Simulation summary

DFT-r2SCAN gives a Ga atom (bonded to 5 O; 3.32 Å from the defect) at an O vacancy holding one H (charge -1; as H on metal; the missing O was bonded to 3 Ga; nearest metals Ga at 1.5 Å, Ga at 1.7 Å, Ga at 2.0 Å, Ga at 3.1 Å and Ga at 3.3 Å) in amorphous Ga2O3 (remark: such values missed their lab check; a learned potential made the glass; metals trap two of the electrons) a quadrupole coupling C_Q of ⁷¹Ga of -11.0 MHz and a field-gradient asymmetry η of 0.80.
HSE06 on r²SCAN geometries gives a Ga atom (bonded to 5 O; 3.78 Å from the defect) at interstitial H (charge -1; as a hydroxyl; nearest metals Ga at 2.5 Å, In at 2.6 Å, In at 2.7 Å, In at 3.0 Å and In at 3.2 Å) in amorphous InGaZnO_x (In/Ga/Zn molar ratio 2/3/1) (remark: such values missed their lab check; a learned potential made the glass; it may ionize in a larger cell; metals trap two of the electrons, and in HSE06 such forms are almost never as stable as charge +1; the sign means little, as η is near 1) a quadrupole coupling C_Q of ⁷¹Ga of -6.9 MHz.
DFT-r2SCAN predicts that a Ga atom (bonded to 4 O; 3.77 Å from the defect) at interstitial H (charge -1; as H on metal; nearest metals Ga at 1.5 Å, Ga at 2.5 Å, Ga at 3.0 Å, Ga at 3.1 Å and Ga at 3.3 Å) in amorphous In-Ga oxide (In:Ga = 1:2) (remark: such values missed their lab check; a learned potential made the glass; usually not the lowest form at this charge) has a quadrupole coupling C_Q of ⁷¹Ga of -27.5 MHz and a field-gradient asymmetry η of 0.43.
LAK on r²SCAN geometries predicts that a Ga atom (bonded to 4 O; 3.95 Å from the defect) at an O vacancy holding one H (charge -1; as H on metal; the missing O was bonded to 3 In and 1 Ga; nearest metals In at 1.6 Å, Ga at 1.7 Å, In at 2.4 Å, In at 2.4 Å and Ga at 3.6 Å) in amorphous indium gallium oxide with an atomic In:Ga ratio of 1:1 (remark: such values missed their lab check; a learned potential made the glass; metals trap two of the electrons, and in HSE06 such forms are almost never as stable as charge +1) has a quadrupole coupling C_Q of ⁷¹Ga of 16.3 MHz.
LAK on r²SCAN geometries predicts that a Ga atom (bonded to 4 O; 3.36 Å from the defect) at an O vacancy holding two H (charge +2; as one H on metal and a hydroxyl; the missing O was bonded to 2 Ga and 1 Zn; nearest metals Ga at 1.7 Å, Ga at 1.9 Å, Zn at 2.3 Å, Zn at 2.7 Å and Ga at 3.4 Å) in amorphous gallium zinc oxide with an atomic Ga:Zn ratio of 1:1 (remark: such values missed their lab check; a learned potential made the glass) has a quadrupole coupling C_Q of ⁷¹Ga of 23.9 MHz.
DFT-r2SCAN predicts that a Ga atom (bonded to 5 O; 3.56 Å from the defect) at an O vacancy (charge +2; the missing O was bonded to 2 Ga and 2 Zn; nearest metals Ga at 2.1 Å, Zn at 2.2 Å, Ga at 2.4 Å, Ga at 3.5 Å and Zn at 3.5 Å) in amorphous gallium zinc oxide with an atomic Ga:Zn ratio of 2:1 (remark: such values missed their lab check; a learned potential made the glass; includes a lasting rearrangement of the glass) has a quadrupole coupling C_Q of ⁷¹Ga of -5.0 MHz and a field-gradient asymmetry η of 0.30.
DFT-r2SCAN predicts that a Ga atom (bonded to 5 O; 2.91 Å from the defect) at interstitial H (charge -1; as H on metal; nearest metals Ga at 1.8 Å, In at 1.9 Å, Ga at 2.5 Å, Ga at 2.9 Å and Ga at 3.1 Å) in amorphous indium gallium oxide with an atomic In:Ga ratio of 2:1 (remark: such values missed their lab check; a learned potential made the glass; usually not the lowest form at this charge) has a quadrupole coupling C_Q of ⁷¹Ga of -12.2 MHz and a field-gradient asymmetry η of 0.52.
LAK on r²SCAN geometries predicts that a Ga atom (bonded to 4 O; 2.31 Å from the defect) at an O vacancy holding two H (charge +2; as one H on metal and a hydroxyl; the missing O was bonded to 3 Ga; nearest metals Ga at 1.9 Å, Ga at 2.2 Å, Ga at 2.3 Å, In at 3.5 Å and Ga at 3.7 Å) in amorphous indium gallium oxide with an atomic In:Ga ratio of 1:5 (remark: such values missed their lab check; a learned potential made the glass) has a quadrupole coupling C_Q of ⁷¹Ga of 28.1 MHz.
DFT-r2SCAN gives a Ga atom (bonded to 4 O; 3.24 Å from the defect) at interstitial H (charge -1; as H on metal; nearest metals Ga at 1.5 Å, Ga at 2.7 Å, Ga at 2.8 Å, Ga at 3.2 Å and Zn at 3.3 Å) in reduced-density amorphous InGaZnO4 (ρ = 5.53 g cm⁻³) (remark: such values missed their lab check; a learned potential made the glass; usually not the lowest form at this charge; includes a lasting rearrangement of the glass) a quadrupole coupling C_Q of ⁷¹Ga of 16.7 MHz and a field-gradient asymmetry η of 0.29.
LAK on r²SCAN geometries predicts that a Ga atom (neighbours O at 1.84, 1.90, 1.93 and 1.95 Å; H at 1.69 Å; nearest metal Zn at 2.93 Å; 1.69 Å from the defect) at an O vacancy with one H 6.8 Å away (charge +1; as H on metal; the missing O was bonded to 2 In, 1 Ga and 1 Zn; the metals nearest to the vacant site are Zn at 1.9 Å, In at 1.9 Å, Ga at 2.3 Å, In at 2.5 Å and In at 3.4 Å) in amorphous InGaZnO_x (In/Ga/Zn molar ratio 3/2/1) (remark: such values missed their lab check; a learned potential made the glass; includes a lasting rearrangement of the glass) has a quadrupole coupling C_Q of ⁷¹Ga of -12.2 MHz and a field-gradient asymmetry η of 0.70.
HSE06 on r²SCAN geometries gives a Ga atom (bonded to 4 O; 3.65 Å from the defect) at an O vacancy (charge 0; the missing O was bonded to 2 Ga and 2 Zn; nearest metals Zn at 1.5 Å, Ga at 1.5 Å, Zn at 2.3 Å, Ga at 2.3 Å and Ga at 3.5 Å) in amorphous InGaZnO_x (In/Ga/Zn molar ratio 1/3/2) (remark: such values missed their lab check; a learned potential made the glass) a quadrupole coupling C_Q of ⁷¹Ga of -15.9 MHz.
LAK on r²SCAN geometries gives a Ga atom (bonded to 5 O at 1.90 to 1.96 Å) in amorphous gallium zinc oxide with an atomic Ga:Zn ratio of 5:1 (pristine, quenched model 8) (remark: such values missed their lab check; a learned potential made the glass) a quadrupole coupling C_Q of ⁷¹Ga of 20.6 MHz.
LAK on r²SCAN geometries predicts that a Ga atom (neighbours O at 1.83, 1.88 and 1.88 Å; H at 1.58 Å; nearest metal Zn at 2.99 Å; 1.58 Å from the defect) at interstitial H (charge -1; as H on metal; nearest metals Ga at 1.6 Å, Ga at 2.1 Å, In at 3.1 Å, Ga at 3.3 Å and Ga at 3.4 Å) in amorphous InGaZnO_x (In/Ga/Zn molar ratio 1/4/1) (remark: such values missed their lab check; a learned potential made the glass; usually not the lowest form at this charge; includes a lasting rearrangement of the glass) has a quadrupole coupling C_Q of ⁷¹Ga of 20.7 MHz and a field-gradient asymmetry η of 0.20.
HSE06 on r²SCAN geometries gives a Ga atom (bonded to 5 O; to 4 O without the defect; 3.69 Å from the defect) at interstitial H (charge -1; as a hydroxyl; nearest metals Zn at 2.3 Å, In at 2.5 Å, Zn at 2.6 Å, In at 2.8 Å and In at 2.8 Å) in amorphous InGaZnO_x (In/Ga/Zn molar ratio 2/1/3) (remark: such values missed their lab check; a learned potential made the glass; it may ionize in a larger cell; metals trap two of the electrons, and in HSE06 such forms are almost never as stable as charge +1) a quadrupole coupling C_Q of ⁷¹Ga of 14.2 MHz.
LAK on r²SCAN geometries gives a Ga atom (bonded to 4 O; 3.41 Å from the defect) at an O vacancy holding one H (charge +1; as H on metal; the missing O was bonded to 1 Ga and 2 Zn; nearest metals Ga at 1.8 Å, Zn at 1.9 Å, Zn at 2.6 Å, Zn at 3.4 Å and Ga at 3.4 Å) in amorphous Ga-Zn oxide (Ga:Zn = 1:2) (remark: such values missed their lab check; a learned potential made the glass) a quadrupole coupling C_Q of ⁷¹Ga of -18.3 MHz.
LAK on r²SCAN geometries gives a Ga atom (bonded to 5 O; 2.55 Å from the defect) at interstitial H (charge -1; as a hydroxyl; nearest metals In at 2.4 Å, Ga at 2.6 Å, In at 2.6 Å, In at 2.7 Å and In at 2.8 Å) in amorphous In-Ga oxide (In:Ga = 3:1) (remark: such values missed their lab check; a learned potential made the glass; it may ionize in a larger cell; metals trap two of the electrons, and in HSE06 such forms are almost never as stable as charge +1) a quadrupole coupling C_Q of ⁷¹Ga of 12.8 MHz.